Simulation summary

| Crystal | Space group | System | Method | Remark | Result |
|---|---|---|---|---|---|
| c-BN | - | Fe substituting for B (Fe_B), charge state 0, 5 unpaired spins, defect concentration 1e20 cm⁻³ | HSE06 (partly with r2SCAN force constants) + T-matrix and Boltzmann transport | the same calculation in r2SCAN missed its lab check; leaves out scattering by the defect's spin or reorientation | phonon thermal conductivity at 300 K with mean free paths limited to 20 nm by boundary scattering 57.4 W/mK; phonon thermal conductivity at 300 K with mean free paths limited to 100 nm by boundary scattering 138 W/mK; phonon thermal conductivity at 300 K with mean free paths limited to 1000 nm by boundary scattering 235 W/mK |
| polar orthorhombic (Pca21) Hf0.5Zr0.5O2 with Co on 6.25% of the cation sites and compensating vacancies on 3.12% of the O sites | - | stress-free, one quasi-random Hf15Zr15Co2O62 cell, single domain, axis 1 the long one and 3 along the polarization as counted from fluorite | HSE06 hybrid DFT | not checked against measurements | stiffness coefficient C11 340 GPa; stiffness coefficient C22 386 GPa; stiffness coefficient C33 396 GPa; stiffness coefficient C23 130 GPa; stiffness coefficient C13 104 GPa; stiffness coefficient C12 133 GPa |
| amorphous phase of In-Ga-Zn-O with 2:2:1 cation stoichiometry | - | O atom (neighbours Ga at 1.95 Å (which has 6 O), In at 2.12 Å (5 O), Zn at 2.18 Å (5 O), In at 2.27 Å (5 O); 2.4 Å from the defect) at interstitial H (charge -1; as H on metal; nearest metals Zn at 1.8 Å, In at 1.8 Å, Ga at 2.5 Å, Ga at 3.1 Å and In at 3.2 Å) | r2SCAN meta-GGA | not checked against measurements; a learned potential made the glass; usually not the lowest form at this charge; without the cell's charged background, about 0.2 eV higher per unit of positive charge; with the core hole its sign may differ | initial-state O 1s core-level binding energy shift relative to the O average in the defect-free film -0.39 eV; initial-state O 1s core-level binding energy shift relative to the same atom in the defect-free structure -0.89 eV |
| amorphous HfO₂ with 6.7×10¹⁴ OH/cm² | - | reaction O-[C4H12NSi]* + HfCp2Me2 → O-Hf(C5H5)2Me* + [C4H12NSi]Me (HfCp2Me2 = bis(cyclopentadienyl)dimethylhafnium) at a full inhibitor layer of bis(dimethylamino)dimethylsilane (bound by SiMe2(NMe2)2 + H* → SiC4H12N* + C2H7N; 1.7 per nm²), A = 1.19 nm² per cell | optB88-vdW//r2SCAN+rVV10 | not checked against measurements; one patch of a glass that a learned potential made | ΔE_rxn (separated reactants → adsorbed products) -1.07 eV; reaction energy between isolated reactants and isolated products 0.24 eV |
| monoclinic InGaZnO₄ | P2/m, monoclinic | P substituting for O (P_O), cation-ordered model, O sublattice site surrounded by 3 In + 1 Zn at 2.12 Å on average, spin moment 0 μB at charge +7 and 1 μB at charge +6, higher-energy local minimum at charge +7 | HSE06 hybrid DFT | it has rearranged away from the named sites; one charge is never the lowest (negative U); an unsure charge correction; one vibration describes it poorly; such values missed their lab check | HR factor, q = +7, starting at the q = +6 geometry 110; 1D effective phonon energy ħΩ, charge +7, +7/+6 CCD 11 meV; 1D effective phonon energy ħΩ, charge +6, +7/+6 CCD 15 meV |
| the gas-phase dissociative ionization e⁻ + GaMe2(OEt) → GaMe(OEt) + CH3⁺ + 2 e⁻ | - | - | r2SCAN-D4//ωB97X-D3(BJ) | not checked against measurements | thermodynamic energy threshold E_thr at 0 K 13.07 eV |
| amorphous In-Zn mixed oxide with a molar In-to-Zn ratio of 1:1 | - | In atom (bonded to 5 O; 3.16 Å from the defect) at interstitial H (charge +1; as a hydroxyl; nearest metals Zn at 2.4 Å, In at 2.5 Å, Zn at 2.6 Å, In at 2.7 Å and Zn at 2.7 Å) | r2SCAN meta-GGA | such values missed their lab check, which had only other elements; a learned potential made the glass; includes a lasting rearrangement of the glass | nuclear quadrupole interaction constant C_Q(¹¹⁵In) -315 MHz; η (EFG) 0.36 |
| Zr₂InC MAX phase | - | relaxed using the r2SCAN functional | r2SCAN + SOC | - | ρ₀λ product along a (constant mean free path approximation) 16.1 ×10⁻¹⁶ Ω m²; resistivity–mean free path product for transport along c, constant-λ approximation 80.4 ×10⁻¹⁶ Ω m²; resistivity-mean free path product ρλ in the constant-λ approximation (from the orientationally averaged conductivity) 21.9 ×10⁻¹⁶ Ω m² |
| gas-phase reaction SiEt(NMe2)3 → Si(NMe2)3 + Et | - | - | ωB97M-V//PBE0-D3(BJ) | - | bond dissociation enthalpy at 298 K 378.3 kJ mol⁻¹; Gibbs free energy change of the reaction at 298 K and 1 bar 315 kJ mol⁻¹; Gibbs free energy change of the reaction at 500 K and 1 bar 273 kJ mol⁻¹; Gibbs free energy change of the reaction at 700 K and 1 bar 231 kJ mol⁻¹ |
| thermal ALD of CoSi2 on Si-terminated CoSi2(111) from CoCp(CO)2, then SiH4, then H2 | - | doses: 10 Pa for 2 s then 100 Pa for 10 s then 100 Pa for 10 s, with 5 s purges | a mean-field microkinetic model on RPBE//rev-vdW-DF2 (worse than guessing on published processes) | this model missed its lab check; growth from the precursor alone may be false; the model has no sink for the precursor's carbon, so any that stays limits growth; no growth of CoSi2; that may be false, as this functional puts deposition too far uphill; not yet steady | net Co loading per cycle at T = 100 °C 0.00 atoms/nm²; net Si loading per cycle at T = 100 °C 0.00 atoms/nm² |
| amorphous In-Ga mixed oxide with a molar In-to-Ga ratio of 1:1 | - | O atom (bonded to 3 In and 1 Ga; 3.21 Å from the defect) at interstitial H (charge -1; as a hydroxyl; nearest metals Ga at 2.5 Å, In at 2.7 Å, Ga at 2.8 Å, In at 3.1 Å and Ga at 3.3 Å) | r2SCAN meta-GGA | not checked against measurements; a learned potential made the glass; it may ionize in a larger cell; metals trap two of the electrons, and in HSE06 such forms are almost never as stable as charge +1; includes a lasting rearrangement of the glass; without the cell's charged background, about 0.2 eV higher per unit of positive charge; with the core hole its sign may differ | initial-state O 1s core-level binding energy shift relative to the O average in the defect-free film 0.07 eV; initial-state O 1s core-level binding energy shift relative to the same atom in the defect-free structure -0.48 eV |
| reaction of adsorbed Al(C₂H₅)₂ with adsorbed TiF₄ to give adsorbed Al(C₂H₅)₂F and adsorbed TiF₃ on Al-terminated γ-TiAl(110) | - | - | rev-vdW-DF2 | a reactant or product has no intact minimum | d(Ti–F) at the transition state for the bond being cleaved 2.71 Å; aluminum-fluorine distance in the activated complex (bond being formed) 2.08 Å; rigid-slab imaginary frequency at the first-order saddle point, given as a positive number 115 cm⁻¹; q_Bader(ads) at the TS -2.32 e |
| polar orthorhombic (Pca21) Hf0.5Zr0.5O2 with Y on 6.25% of the cation sites, Ge on 3.12% of the cation sites and compensating vacancies on 1.56% of the O sites | - | stress-free, one quasi-random Zr15Hf14Y2GeO63 cell, single domain, axis 1 the long one and 3 along the polarization as counted from fluorite | DFT-LDA | not checked against measurements | stiffness coefficient C11 361 GPa; stiffness coefficient C22 398 GPa; stiffness coefficient C33 391 GPa; stiffness coefficient C23 138 GPa; stiffness coefficient C13 124 GPa; stiffness coefficient C12 155 GPa |
| the gas-phase dissociative ionization e⁻ + SiPh → Si + Ph⁺ + 2 e⁻ | - | - | CCSD(T)//ωB97X-D3(BJ) | not checked against measurements | thermodynamic energy threshold E_thr at 0 K 11.77 eV |
| gas-phase ion-pair formation e⁻ + ZrCl3(OMe) → ZrCl3⁻ + OCH3⁺ (rearranged) + e⁻ | - | - | CCSD(T)//ωB97X-D3(BJ) | not checked against measurements; a ground state's spin is unsure | thermodynamic energy threshold E_thr at 0 K 10.81 eV |
| 3C-SiC | F4̄3m, cubic | Si self-interstitial (Siᵢ), lowest formation energy configuration for each q | HSE06 hybrid DFT | the spin is unsure; not checked against measurements | lowest principal elastic dipole moment at charge +2 and EF = Ev (positive sign: defect expands the lattice) 11.3 eV; second-largest principal value of the elastic dipole tensor Pij at q = +2 with the Fermi level at the valence band edge (positive sign for expansion) 11.3 eV; highest principal component of the elastic dipole tensor, P_max (charge state +2, Fermi level at the valence band maximum, positive for expansion of the host) 13.1 eV |
| gaseous RhCl2(NH2)⁻ | - | doublet, anion of: amidodichlororhodium | PBE0-D3(BJ)//ωB97X-D3(BJ) | - | ΔE_elec (quartet − doublet) 0.48 eV |
| the gas-phase reaction Hdmap → CH3N(CH3)CH2CHCH2 + H2O | - | Hdmap: 1-dimethylamino-2-propanol | RPBE//PBE0-D3(BJ) | not checked against measurements | enthalpy of reaction at 298 K 38.0 kJ mol⁻¹ |
| Mo(110) (clean surface) | - | inhibitor layer of pentanenitrile (bound by BuCN → C5H8N* + ½ H2), surface cell area 1.54 nm², 0.7 molecules nm⁻² | r2SCAN+rVV10 | - | surface work function 4.25 eV |
| α-cristobalite SiO₂(101) slab with single (Q3) silanols at a coverage of 4.9 nm⁻² | - | O atom (in C9H24HfN3O3; bonded to 2 O) of the adsorbed product of the step O-Hf(NEtMe)3* + O3 → O-Hf(NEtMe)2(NMeCHMe-OOOH)* (earlier: Hf(NEtMe)4 binds at O-H and loses NEtMe as HNEtMe), coverage = 0.61/nm2 | r2SCAN on r2SCAN+rVV10 geometries | the product may have lower forms; less sure, as electrons probably drifted into a level that the hole pulls down | atoms-in-molecules (AIM) charge on O with the core vacancy present and its charge counted -0.03 e; Bader electron gain ΔN of the adsorbate in response to core ionization (overestimates the transferred charge) 0.10 |
| alpha-Ge | - | pair made of a substitutional S atom and an interstitial O atom (S_Ge–Oᵢ), at the measured lattice, charge 0, C1 symmetry, local vibrational mode: the 3rd highest of 4, mainly a stretch of Ge-S | HSE06 hybrid DFT | - | harmonic vibrational frequency (64-site supercell, single k-point) 357 cm⁻¹ |
| inward diffusion of H at the Ni-terminated δ-Ni2Si(100) surface | - | axes b < a < c, 1.9 H atoms/nm², from its most stable site on the surface to that up to 2.15 Å deep | r2SCAN+rVV10 on rescaled rev-vdW-DF2 geometries | not checked against measurements | overall ΔE‡ (no ZPE correction) 1.11 eV |
| gaseous In(allyl)3 | - | name: tris(allyl)indium | ωB97X-D3(BJ) | - | shortest centre–ligand In–C bond distance 2.166 Å; center-to-ligand d_max(In–C) 3.610 Å; smallest allyl-In-allyl angle 98 degrees; largest allyl-In-allyl angle 99 degrees |
| OSiO* → SiO* + O* on Al/Ir-terminated IrAl(110) | - | - | rev-vdW-DF2 | this method missed its lab check | Ea from the adsorbed reactant 1.26 eV |
| the reaction Co(tmeda)* → Co* + tmeda* on Al/Co-terminated CoAl(110) | - | tmeda: tetramethylethylenediamine | r2SCAN+rVV10//rev-vdW-DF2 | the same calculation in rev-vdW-DF2 missed its lab check; the energy of spin polarization is rev-vdW-DF2's; the program warned about an electronic state; no saddle was found on the path; the slab's lower magnetic state isn't used | peak energy of the proposed reaction pathway with respect to the adsorbed reactant 1.72 eV |
| the reaction CH3CH(CH3)NC(CH3)O* + O* → CH3CH(CH2)NC(CH3)O* + OH* on Co(0001) | - | - | optB88-vdW//rev-vdW-DF2 | not checked against measurements | reaction energy at infinite separation of the adsorbed species 0.40 eV |
| single gas-phase pair of neutral Ru and Te atoms | - | lowest-energy state found, zero impact parameter, as a function of c.m. collision energy | scalar-relativistic r2SCAN | not checked against measurements | r_min at 1 eV 1.918 Å; r_min at 3 eV 1.850 Å; r_min at 10 eV 1.695 Å; r_min at 30 eV 1.489 Å; r_min at 100 eV 1.223 Å; r_min at 300 eV 0.967 Å |
| cubic Ni₂ScAl | Fm3̄m, cubic | relaxed using the r2SCAN functional | LAK + Boltzmann transport with a constant relaxation time | the same calculation in r2SCAN missed its lab check on Hall coefficients for a constant mean free path | ordinary low-field Hall coefficient RH at 295 K (negative for electrons) 1.13 ×10⁻¹⁰ m³/C |
| tetragonal CuAl₂ | I4/mcm, tetragonal | Fe substituting for Cu (Fe_Cu) | r2SCAN meta-GGA | - | Fe Bader charge -3.30 e; μ(Fe) 1.26 μB; relaxation volume -1.8 Å³; minimum Fe-Cu distance 2.44 Å; minimum Fe-Al distance 2.48 Å |
| gas-phase reaction As(iBu)Cl2 → AsCl2 + iBu | - | - | a collision-limit estimate on PBE0-D3(BJ) | not checked against measurements | maximum possible log10 k∞ at 200 °C, k∞ in s⁻¹ -7.7; maximum possible log10 k∞ at 300 °C, k∞ in s⁻¹ -2.9; maximum possible log10 k∞ at 400 °C, k∞ in s⁻¹ 0.5 |
| self-trapped holes (a peroxide at charge +2) in amorphous In-Ga-Zn oxide (In:Ga:Zn = 1:3:6) | - | Fermi level at the conduction band minimum, against the perfect film | HSE06 (relaxed in HSE06) | a learned potential made the glass; not checked against measurements, and a related check on crystals missed | standard deviation over sites at the top of the valence band of the formation energy (charge +2) 0.44 eV; standard deviation over sites at the top of the valence band of the formation energy (charge +1) 0.16 eV |
| monoclinic ZrO₂ | P2₁/c, monoclinic | pair made of Cl substituting for O and an O monovacancy (Cl_O–V_O), charge -2, spin 1/2, on the O site with 4 Zr at a mean 2.21 Å and the O site with 3 Zr at a mean 2.09 Å, about C1 symmetry, nucleus: Zr with 7 O at 2.06 to 2.25 Å, 3.44 Å from the atom with the most spin | DD-PBE0 on HSE06 geometries | - | ∫(ρ↑ − ρ↓) dV over the atom's Voronoi cell 0.010 electrons |